Computed values

* Pd$_{6}$Ge$_{2}$S in P31m, no. 157, V$_{\mathrm{Pd}}^{×}$ defect (4-fold site), 27-atom cell, chemical potentials of the pure elements: PET-OMat-S (machine-learned potential) ΔE$_{f}$ 0.70 eV
* MnTaGe in P$\bar{6}$2m, no. 189, W$_{\mathrm{Ta}}$ defect, substitution level 1/9: MACE-MPA-0 (machine-learned potential) substitution energy E$_{sub}$ 1.09 eV